* Fe4PtNi3 (P4/mmm), zinc at the nickel position (ZnNi) (site 1 of 3), 1 in 12: GGA-PBEsol electronic DOS in a window of about ±0.4 eV centered on the Fermi energy 0.839 states/eV per atom, spin polarisation in the vicinity of the Fermi level -26.49 %, net magnetic moment of the simulation cell (spin only) 50.46 μB, max. atomic spin moment ms 2.680 μB
* CoCuAl4 (P3m1): GGA-PBEsol electronic DOS in a window of about ±0.4 eV centered on the Fermi energy 0.481 states/eV per atom, spin polarisation in the vicinity of the Fermi level -15.18 %, max. atomic spin moment ms 0.611 μB
* Be17Zr2 (R-3m): r²SCAN+SOC electronic DOS in a window of about ±0.4 eV centered on the Fermi energy 0.153 states/eV per atom
* Mn2Ga2Ge (P-3m1), neutral native germanium interstitial (Ge_i), 30-atom cell: vdW-DF-cx electronic DOS in a window of about ±0.4 eV centered on the Fermi energy 0.554 states/eV per atom, spin polarisation in the vicinity of the Fermi level 1.18 %, net magnetic moment of the simulation cell (spin only) 24.32 μB, max. atomic spin moment ms 2.752 μB
* HfZrTiTe6 (P3m1), neutral native zirconium interstitial (Zr_i), 36-atom cell: r²SCAN+D3(BJ) electronic DOS in a window of about ±0.4 eV centered on the Fermi energy 0.433 states/eV per atom
* ThFe2Ge2 (I4/mmm), Si substituting for Ge, 1 in 10: HSE06 hybrid DFT electronic DOS in a window of about ±0.4 eV centered on the Fermi energy 0.390 states/eV per atom
* NbVB (I4/mmm): HSE06 hybrid DFT electronic DOS in a window of about ±0.4 eV centered on the Fermi energy 0.354 states/eV per atom
* pentaniobium trisilicide (Nb5Si3) (I4/mcm), scandium at the niobium position (ScNb) (site 3 of 3), 10% Sc: r²SCAN+SOC electronic DOS in a window of about ±0.4 eV centered on the Fermi energy 0.353 states/eV per atom
* Ta2Sn2S7Se (P3m1), neutral S-on-Sn antisite (site 2 of 2), 48-atom cell: optB88-vdW electronic DOS in a window of about ±0.4 eV centered on the Fermi energy 0.310 states/eV per atom
* Sr3Ga2Al2 (C2/m), Tl substituting for Al, 1 in 8: HISS electronic DOS in a window of about ±0.4 eV centered on the Fermi energy 0.409 states/eV per atom
* Sc3Zr (Pmmn): OFR2 electronic DOS in a window of about ±0.4 eV centered on the Fermi energy 1.510 states/eV per atom
* TaWSiC3 (Cm): GGA-PBEsol electronic DOS in a window of about ±0.4 eV centered on the Fermi energy 0.387 states/eV per atom, VRH shear modulus G 86.68 GPa, Young's modulus (Voigt–Reuss–Hill average) 231.3 GPa, Hill-averaged Poisson ratio 0.334, vL (polycrystal) 5.991 km s⁻¹, polycrystalline shear wave velocity 2.990 km s⁻¹